Calculated properties

compound & space group & case & method & remark & E$_b$ to the dislocation (E$_b$ > 0 attractive), E$_F$ − E$_{VBM}$ = 0.21 eV [eV] & E$_b$ to the dislocation (E$_b$ > 0 attractive), E$_F$ − E$_{VBM}$ = 0.54 eV [eV] \\
\hline
Si & Fd$\bar{3}$m & Sb dopant at an Si lattice site, 1/2⟨110⟩{001} Lomer edge dislocation,, Burgers vector 1/2⟨110⟩, line along ⟨110⟩, glide plane (001), core structure: 5/7 ring, one defect per 15.4 Å of line & r2SCAN & this method missed its lab check; the crystal between the cell's cores is strongly sheared & 0.60 & 0.67 \\